Computed values

1. ZnO: r2SCAN meta-GGA static relative permittivity 9.1 [lab value: static permittivity = 9.26]
2. Sr2ZnBeF8 (P2_1): r2SCAN meta-GGA density 4.06 g/cm^3, ΔE vs. competing phases 50 meV/atom
3. TiRu2Zn (Fm-3m): r2SCAN meta-GGA magnetic moment per atom 0.00 μB per atom
4. Ho3Mg2C2N2 (R-3m): a learned potential, on a structure that the potential relaxed and DFT didn't MLIP-relaxed volume (no DFT relaxation) 14.26 Å^3/atom, E_f (MLIP energy and geometry, not DFT-relaxed) -0.793 eV/atom, ML-potential decomposition energy (negative if stable, structure relaxed by the potential and not by DFT) 183 meV/atom
5. SnOF2 (C2/c): r²SCAN+rVV10 heat of formation -2.35 eV/atom
6. cuprite (Cu2O): r2SCAN meta-GGA K0 127 GPa [lab value: bulk modulus = 111.96 GPa (Cu2O type, adiabatic, Hill average from single-crystal elastic constants, ultrasonic pulse)]
7. Sr2HfSnO6 (P2_1/c): r2SCAN meta-GGA magnetic moment per atom 0.00 μB per atom
8. type-a KCuF3: r²SCAN+rVV10 lowest zone-centre optical mode frequency 58 1/cm, frequency of the highest optical mode at q = 0 neglecting LO–TO splitting 503 1/cm
9. MgPd2Sn (Fm-3m), pair: Mg Sn: PET-MAD, in a cluster expansion on structures that the potential relaxed and DFT didn't disordering temperature from a cluster expansion fitted to a machine-learning potential 2150 K, complete disordering temperature (MLIP-based cluster expansion) 2224 K, antisite concentration at 1000 K from a cluster expansion fitted to a machine-learned potential 0.1 %, ordering energy from an MLIP-based cluster expansion 77 meV/atom
10. Ba2NiRhN2 (Pmmm): r2SCAN meta-GGA magnetic moment per atom 0.00 μB per atom
11. BaTaNbO6 (P-1): DD-r²SCANH with spin-orbit coupling excess of the smallest direct bandgap over the fundamental bandgap at the DD-r2SCANH level 0.59 eV
12. Zr3Ru3As2Se (P-62m): r2SCAN meta-GGA magnetic moment per atom 0.00 μB per atom
13. CsTa(PO4)2 (P2_1/m): HSE06 hybrid DFT computed energy gap 4.63 eV
14. Hf2CuH3 (P4/nmm): r2SCAN meta-GGA cell volume per atom 10.2 Å^3/atom
15. InGaO3 II: r²SCAN+rVV10 with independent particles and HSE06's gap, at 589 nm birefringence at 589 nm (if below the direct band gap) 0.016, refractive index n at 589 nm (below the direct band gap) 1.98
16. PbSnO3 (R3c): DFT (PBEsol) magnetic moment per atom 0.00 μB per atom